First-principles data

When HBr on clean Si0.5Ge0.5(100)-p(2×2) with buckled dimers (coverage 0.82 per nm², reacted: split into Br (on Si) and H (on Ge), 1 Br-H bond opened) is calculated with HSE06-D3//r²SCAN+rVV10 (remark: the same calculation in r2SCAN+rVV10 missed its lab check; one random arrangement of the alloy; other products may be lower), the reactive chemisorption energy, gas-phase reference (negative = exothermic) is -2.52 eV.

We ran transition-state theory on r²SCAN+rVV10 (no better than guessing on published processes) on the initial uptake of tricarbonyl(trimethylenemethane)ruthenium after the inhibitor butylamine (100 Pa; a full layer wherever it stays) on bare Ru(0001) against SiOCH (modelled by methylated amorphous SiO2 with 2.8 Si-CH3 and 1.4 OH per nm²) (under 10 Pa of precursor) (remark: this method missed its lab check on sticking probabilities; first steps on ideal surfaces, not a film's selectivity; one patch of a glass that a learned potential made; the limits are for a further step that takes 1 s or no time; the slab may have a lower form; this approach missed its lab check on selectivity; uptake on Ru(0001) is rough; uptake on SiOCH may be too low) and found that its lower bound on log10 of the ratio of uptake rates, Ru(0001) to SiOCH, at 250 °C is 7.8, its lower bound on log10 of the ratio of uptake rates, Ru(0001) to SiOCH, at 350 °C is 6.4, its upper limit of log10(R_Ru(0001)/R_SiOCH) for uptake at 250 °C is 9.2 and its upper limit of log10(R_Ru(0001)/R_SiOCH) for uptake at 350 °C is 9.8.

We ran B2GP-PLYP-D3(BJ)//ωB97X-D3(BJ) on gaseous ZrEt⁻ (triplet, anion of: ethylzirconium) (remark: the singlet is spin-contaminated, so the true gap is probably about twice this; spin-contaminated) and found that its E(singlet) − E(triplet) is 0.25 eV.

When one gold atom on free-standing monolayer 1H-WS2 with one tungsten vacancy (adsorption geometry, 80-atom sheet under periodic boundary conditions) is calculated with r²SCAN+rVV10, the highest occupied level relative to vacuum on the atom side is -5.33 eV and the lowest unoccupied eigenvalue aligned to the electrostatic vacuum potential on the atom's side is -4.85 eV.

We ran RPBE on a P_Ru center in Ru (ruthenium metal) (remark: the same calculation in PBEsol missed its lab check) and found that its isotropic elastic dipole (positive for lattice expansion) is -2.7 eV.

When MeOH adsorbed on Si(111), with one Cl on each top Si atom (molecular adsorption, coverage 0.87 nm⁻²) is calculated with r²SCAN+rVV10, the deformation energy of the substrate is 0.00 eV, the adsorbate preparation energy is 0.00 eV, the adsorbate-surface interaction energy relative to the deformed fragments is -0.22 eV, the adsorption energy contribution from nonlocal vdW correlation is -0.11 eV, the zero-point energy change upon adsorption (ΔZPE) is 0.02 eV and the highest harmonic wavenumber of the adsorbate is 3796 cm-1.

We ran rev-vdW-DF2 on r²SCAN+rVV10 geometries on single Mn atom on freestanding pristine monolayer WS2 in the 1H phase (remark: not checked against measurements; assumes that the spin changes freely) and found that its energy barrier for passing through the monolayer from the landing site is 1.93 eV.

We ran r²SCAN on HSE06 geometries on a Ge_N center in β-silicon nitride (charge +2, spin 1/2, on the N site with 3 Si at a mean 1.73 Å, about C1 symmetry, nucleus: N with 3 Si at 1.68 to 1.75 Å, 3.02 Å from the atom with the most spin) (remark: this charge is never the stable one) and found that its ¹⁴N quadrupole coupling constant e²qQ/h is -1.60 MHz and its net spin within the atom's Voronoi cell is 0.097 electrons.

When Si(nPr)Cl3 adsorbed on bare Co(0001) (coverage 1.19 per nm², reacted: split into SiC3H7Cl (on Co) and 2 × Cl (on Co), 2 Si-Cl bonds opened) is calculated with r²SCAN+rVV10 (remark: this method missed its lab check; other products may be lower), the reactive chemisorption energy, gas-phase reference (negative = exothermic) is -2.73 eV.

We ran binary-encounter-Bethe (BEB) theory on Hartree-Fock orbitals with an ωB97M-V threshold on gaseous BH3(PMe3) (name: trihydrido(trimethylphosphine)boron) (remark: not checked against measurements) and found that its rate coefficient for ionization by electron impact (Maxwell–Boltzmann distribution, k_BT_e = 2 eV) is 3.1e-16 m³/s, its rate coefficient for ionization by electron impact (Maxwell–Boltzmann distribution, k_BT_e = 3 eV) is 2.7e-15 m³/s, its rate coefficient for ionization by electron impact (Maxwell–Boltzmann distribution, k_BT_e = 5 eV) is 1.9e-14 m³/s and its rate coefficient for ionization by electron impact (Maxwell–Boltzmann distribution, k_BT_e = 10 eV) is 1e-13 m³/s.

When an O atom (of a hydroxyl; neighbours Zn at 2.11 Å (which has 4 O), In at 2.26 Å (6 O), In at 2.28 Å (5 O); H at 0.977 Å; 0.98 Å from the defect) at interstitial H (charge +1; as a hydroxyl; nearest metals In at 2.6 Å, In at 2.7 Å, Zn at 2.9 Å, In at 2.9 Å and In at 3.1 Å) in amorphous In-Ga-Zn oxide (In:Ga:Zn = 3:1:1) is calculated with LAK on r²SCAN geometries (remark: such values missed their lab check; a learned potential made the glass), the ¹⁷O C_Q is -5.81 MHz and the asymmetry parameter η of the electric field gradient tensor is 0.66.

When the gas-phase EI fragmentation SeI2 + e⁻ → [SeI]⁺ + I + 2e⁻ is calculated with CCSD(T)//ωB97X-D3(BJ) (remark: not checked against measurements), the minimum energy thermochemically required for the reaction at 0 K is 10.23 eV.

We ran RPBE on the Σ5 (001) twist grain boundary in rock-salt HfN (remark: not checked against measurements) and found that its grain boundary energy is 1.786 J/m².

We ran ωB97X-D3(BJ) on the transition state for the gas-phase silylation reaction RhCl(PF3)2 + Si2H6 → Rh(SiH3)(PF3)2 + SiH3Cl (S = 0 pathway, step 1 of 2) and found that its abs(ν_imag) is 159 cm-1, its Rh···Si separation in the additional bonding contact between the reactants is 2.42 Å, its Rh-Si MBO (additional reactant–reactant bond) is 0.50, its Rh···H separation in the additional bonding contact between the reactants is 1.93 Å, its Rh-H MBO (additional reactant–reactant bond) is 0.25 and its Hirshfeld charge of the first reactant fragment is -0.01 e.

We ran r²SCAN+rVV10 on single Cu atom on free-standing monolayer 1H-WSe2 with a V_WSe3 vacancy complex (one W and three neighbouring Se, cut from the upper face) (remark: this method missed its lab check) and found that its E_b at the lowest-energy site, relative to the free atom (positive = bound) is 3.95 eV, its transition-state energy relative to the isolated atom, for passage through the sheet is -3.93 eV, its ΔE at the most stable site vs. bulk Cu is 0.18 eV, its saddle-point energy for Cu permeation through the sheet, relative to bulk Cu is 0.20 eV, its relative energy of the deepest site (zero: adatom on pristine sheet) is -2.63 eV and its energy difference between the penetration transition state and an adatom on the pristine sheet, positive if the transition state is higher is -2.61 eV.

We ran PBEsol on rescaled r²SCAN geometries on a free-standing 3.13 nm thick (001) film of MoSi2 (I4/mmm) (24 atomic layers, both faces Si-terminated and cut 1.29 Å above the next Mo layer, 300 K, current along [010]) (remark: not checked against measurements) and found that its G_ball/W (ΔE_F = -0.2 eV) is 8.17 G₀/nm, its G_ball/W (ΔE_F = -0.1 eV) is 6.58 G₀/nm, its G_ball/W (ΔE_F = +0.1 eV) is 8.12 G₀/nm and its G_ball/W (ΔE_F = +0.2 eV) is 8.98 G₀/nm.